formula; system; method; ¹⁴N Fermi contact hyperfine constant [MHz]; nitrogen-14 anisotropic hyperfine parameter (A∥ − a)/2 [MHz]; ¹⁴N nuclear quadrupole coupling constant [MHz]; net spin within the atom's Voronoi cell [electrons]
wurtzite AlN; pair made of Al-site Ge and Al-site Ca (GeAl–CaAl), charge +1, spin 1/2, about C1 symmetry, nucleus: N with 4 Al at 1.86 to 1.91 Å, 2.79 Å from the atom with the most spin; PBEsol on HSE06 geometries; 1.88; 3.60; 0.13; 0.067